Formula & Symmetry & Functional & Spin splitting at the valence edge in r2SCAN [meV] & Rashba coefficient of the valence edge in r2SCAN [eV Å] & Spin splitting at the conduction edge in r2SCAN [meV] & Rashba coefficient of the conduction edge in r2SCAN [eV Å] & Valley splitting of the valence edge in r2SCAN [meV] \\
\hline
Rb2NiP2 & Cmcm & r2SCAN with spin-orbit coupling & 0.000 & 0.00 & 0.000 & 0.00 & 0.000 \\